Formula & System & Method & Remark & Proportion of the CBM wavefunction residing on Sb [%] & Spin splitting at the bottom of the conduction band (E$_{minority}$ − E$_{majority}$) [eV] \\
\hline
Sb-doped 2H-MoSe$_{2}$ (P63/mmc, 6.25% of Se sites substituted, 2.0×10²¹ cm⁻³) & ordered uncharged dopants in a bulk layered crystal, r2SCAN+rVV10-optimized lattice of the undoped material, spin-orbit effects ignored & TASK on r2SCAN+rVV10 geometries & not checked against measurements & 1.9 & 0.048 \\